{"compound": "Ag1 Pt1 Sb1 Zn1", "space_group": "F-43m, #216", "method": "PBEsol", "calculated band gap [eV]": 0.00}